crystal	space group	system	functional	result
FeIrMn2 (101) surface	P4/mmm, tetragonal	-	r²SCAN	surface energy per unit area 2.36 J/m2
LaHfSbO6	Pna21	-	r2SCAN+rVV10	density 7.43 g/cc; formation energy ΔEcp relative to the most competing phases -9 meV/atom; cohesion energy 6.48 eV/atom
Ti4Cr2AlSn	P-4m2	-	GGA-PBEsol	density 5.88 g/cc; formation energy ΔEcp relative to the most competing phases 177 meV/atom; electronic DOS g(EF) 0.56 per eV per atom
Cu2O5Se	Fddd, orthorhombic	-	r²SCAN	density 4.95 g/cc; formation energy ΔEcp relative to the most competing phases 74 meV/atom; cohesion energy 3.70 eV/atom
YBiHfO5	P21	no spin	r2SCAN+rVV10	ΔHf -3.08 eV/atom
kappa-AlCFe3 (110) surface	-	-	GGA-PBEsol	surface energy per unit area 2.84 J/m2
BaV4O10·4H2O	P-1	-	r2SCAN+U	bulk modulus K 57 GPa
Cd2Cs3S6V	C2/c, monoclinic	-	r²SCAN	average volume per atom 33.5 Å^3/atom
Ba2BiSbSr2Te	I2_12_12_1, orthorhombic	-	r2SCAN+rVV10	total magnetic moment per atom 0.00 μB per atom
AuMoN	P3m1	-	r²SCAN	ΔHf -0.18 eV/atom
Cu4Fe7In12O33Ti	P-6, hexagonal	-	r2SCAN+U	stabilisation energy of non-collinear magnetic order with respect to the lowest-energy collinear order 11.3 meV per magnetic atom; frozen-geometry noncollinear (NCL) energy gain 12.9 meV per magnetic atom; energy gain of noncoplanar order over the lowest coplanar or collinear state 0.0 meV per magnetic atom; stabilization energy of the most stable spin configuration found, collinear or not, relative to the trial's own configuration 11.3 meV per magnetic atom; angle between moments on the nearest non-collinearly aligned neighbours 120 deg
Ti2SnO4	Imm2	-	r2SCAN+U+rVV10	average volume per atom 13.1 Å^3/atom